Calculations on diffusion of the Sn_{Zn}-Vac_{Zn} complex in ZnO [P63mc, No. 186] (wurtzite, charge state 0) with r2SCAN yield a migration barrier in the (0 0 1) plane of 1.37 eV, a max. ETS over solute jumps of 1.09 eV and an upper-bound migration barrier for 3D percolation of 1.53 eV.

With r2SCAN, we obtain for the (0001) surface of LiYGa4 [P-6m2] (ending in half a plane of Li over Ga) a surface energy of 0.87 J m⁻².

With r2SCAN, we obtain for the (0 1 0) facet of Au3SnP7 [P21/m, No. 11] (top layer a half-occupied layer of AuSnP, then Au) a Δz of surface Au (positive away from the slab center) of -0.35 angstrom, a Δz of surface Sn (positive away from the slab center) of -0.33 angstrom and a Δz of surface P (positive away from the slab center) of -0.02 angstrom.

Calculations on a neutral Nb vacancy defect in Nb5Te4 [I4/m, No. 87] (Nb-rich environment, lattice site 8h, frac. coords 0.31 0.38 0) with r2SCAN yield an unrelaxed defect formation energy of 0.27 eV and a change in net magnetic moment of 0.0 μB.

With r2SCAN, we obtain for the (0001) facet of YIr3 [R-3m, No. 166] (top layer Ir, then Y and, on the other side, top layer Y, then 3 Ir) a γ_avg of 2.18 J m⁻² and a mean surface stress (fxx + fyy)/2 (tension positive) of 2.9 N/m.

Calculations on O on F's site in Ba(AsF6)F [P-1] (site 2i at 0.13 0.18 0.58) with r2SCAN with HSE06 band edges yield a number of unpaired electrons in the +1 charge state of 0.00, a number of unpaired electrons in the 0 charge state of 1 and a number of unpaired electrons in the -1 charge state of 0.00.

Calculations on a disordered solid solution of GdVxCr1−xO3 (x = 0.75) [Pnma, No. 62] with r2SCAN+U yield a mean magnitude of ms(Gd) inside atomic spheres of 6.84 μB, a mean magnitude of ms(V) inside atomic spheres of 1.51 μB and a mean magnitude of ms(Cr) inside atomic spheres of 2.43 μB.

Calculations on a F vacancy defect in KSc2F7 [Cmmm, No. 65] (Wyckoff position 8q at (0.19, 0.14, 0.5)) with HSE06 (remark: further charges may be stable) yield a (0/+) charge transition level above the VBM of 7.50 eV, a (0/+) charge transition level below the CBM of 0.84 eV, a (−/0) charge transition level above the VBM of 8.33 eV and a (−/0) charge transition level below the CBM of 0.01 eV.

With r2SCAN+rVV10, we obtain for Pb2CdO2Br2 [C2/m, No. 12] a layer exfoliation energy of 22.4 meV/Å², an E_exf of 77 meV/atom, an ionization potential of the 2D sheet of 6.12 eV and a single-layer electron affinity of 2.70 eV.

Calculations on the (1 3 1) facet of Sn5Te6 [C2/m, No. 12] (top layer Sn5Te6, then Sn5Te6) with r2SCAN+rVV10 yield a WF of 4.70 eV.

With HSE06, we obtain for C on O's site in CrVO4-type InPO4 [Cmcm] (site 8f at 0 0.25 0.06) a (+/2+) charge transition level above the VBM of 1.71 eV, a (+/2+) charge transition level below the CBM of 2.75 eV, a (2−/−) charge transition level above the VBM of 4.00 eV and a (2−/−) charge transition level below the CBM of 0.47 eV.

Calculations on the (01-12) surface of Ta4C3 [R3m] (ending in C over Ta and, on the other side, ending in Ta over Ta and 2 C) with r2SCAN yield a γ_avg of 2.92 J m⁻² and a mean surface stress (fxx + fyy)/2 (tension positive) of 2.5 N/m.

With r2SCAN+rVV10, we obtain for an isolated Ag solute atom in coloradoite (HgTe) (remark: it replaces Hg) a dissolution energy at saturation of 0.26 eV and a volume difference relative to the pure host of -11.3 Å³ per solute atom.

Calculations on migration of the P interstitial in HfSiO4 (zircon-type, charge state +5) with r2SCAN (remark: r2SCAN's barrier changed by -0.31 eV from the smaller supercell to the larger, so it may not be converged in the cell's size; In r2SCAN a form with the displaced host atom further from the guest, or the host further rearranged, lies up to 0.6 eV below the lowest compact form; this method missed its lab check) yield a migration energy Em parallel to [0 0 1] of 1.45 eV.

With HSE06, we obtain for La on Ba's site in Ba2CaAl2As4 [C2/m] a (0/+) charge transition level above the VBM of 0.82 eV and a (0/+) charge transition level below the CBM of 0.01 eV.

With r2SCAN, we obtain for the (10-11) facet of Sr3ZnNb2O9 [P-3m1, No. 164] (top layer a half-occupied layer of ZnO2, then SrO, from the bulk band edges) an ionization potential (IP) of 5.84 eV.

Calculations on a complex of Sr replacing Hf and an O vacancy defect in HfZrO4 [Pc, No. 7] (alloy with ordered site occupancy) with HSE06 (remark: shallow levels aren't counted) yield a lowest charge at which the defect is stable of -4 e.

Calculations on Ba2AgGa [R3m, No. 160] with r2SCAN+rVV10 yield a volume per atom of 39.8 Å3/atom.

Calculations on the (100) surface of Ta9VO25 [I-4] (ending in half a plane of O over TaO2, from the bulk band edges) with HSE06 yield an EA of 4.36 eV.

With r2SCAN+rVV10 with HSE06 band edges, we obtain for Te replacing Bi in Sr3BiN [Pm-3m, No. 221] (in the growth regime where the defect forms most readily) a formation energy with the Fermi level at midgap of -0.23 eV.

With r2SCAN, we obtain for a complex of B replacing Si and N replacing C in 4H-SiC a lowest energy found relative to the nearest-neighbour configuration for defects 3.61 Å apart in charge state 0 of 0.49 eV and a lowest energy found relative to the nearest-neighbour configuration for defects 3.62 Å apart in charge state 0 of 0.48 eV.

Calculations on the (0 0 1) facet of inverse spinel CuGa2O4 [Imma, No. 74] (top layer a half-occupied layer of Ga, then 2 O) with r2SCAN yield a Δz of surface Ga (positive away from the slab center) of -0.53 angstrom.

Calculations on B on Ge's site next to C on Si's site in zinc-blende SiGe [F-43m] (an ordered alloy) with r2SCAN (remark: B_Ge–C_Si(-1) can rearrange into a lower defect; C_Si(0) can rearrange into a lower defect) yield a binding energy of the complex (energy released on pairing) for B_{Ge}⁻ + C_{Si}⁰ -> (B_{Ge}-C_{Si})⁻ of -0.60 eV.

Calculations on the (1 0 1) facet of Ruddlesden-Popper Ba2ZrO4 [I4/mmm, No. 139] (top layer a half-occupied layer of O, then Ba) with r2SCAN yield a Δz of surface O (positive away from the slab center) of -0.11 angstrom.